Calculated properties

Calculations on Te2SO3 in P21 with r2SCAN+rVV10 yield a ΔH_f of -0.9 eV per atom.
With r2SCAN+U, we obtain for orthorhombic SnMoO₄ in Pmn2₁ a volume per atom of 12 Å³ per atom.
Calculations on tetragonal baria (BaO) in P4₂/mnm with DD-r2SCANH with spin-orbit coupling yield an excess of the smallest direct bandgap over the fundamental bandgap at the DD-r2SCANH level of 0.28 eV.
With DFT (r2SCAN), we obtain for Cs3Ba2Be3F13 in P63/m a modulus of rigidity of 16 GPa and a Young's modulus of 42 GPa.
Calculations on SiAs2S5 in P-1 with r2SCAN+rVV10 yield a ΔH_f of -0.4 eV per atom.
With DFT (r2SCAN), we obtain for Mg2Ta9Be36C28 in P4/mmm a magnetic moment of 0.0 μB/atom.
Calculations on orthorhombic HfRu₂Se₆ in Pnnm with r2SCAN+rVV10 yield a mass per unit volume of 7.80 g cm⁻³, an E_compound − E_competing phases of 224 meV/atom, a cohesive energy per atom of 4.69 eV per atom and a DOS at the Fermi level of 0.40 per eV per atom.
With DFT (r2SCAN), we obtain for monoclinic GeTaN₃ in C2/m a volume per atom of 12 Å³ per atom.
With DFT (r2SCAN), we obtain for orthorhombic Ti₆Ge in Cmcm a magnetic moment of 0.0 μB/atom.
With DFT (r2SCAN), we obtain for the (021) surface of Ti2Mn2FeAl in Cmcm a specific surface energy of 2.1 J/m2.
With DFT (r2SCAN), we obtain for Ag2HfGeO5 in P212121 a magnetic moment of 0.0 μB/atom.
With DFT (r2SCAN), we obtain for the orthorhombic LiTaNb₂N₄ (111) surface in Pmma a specific surface energy of 2.3 J/m2.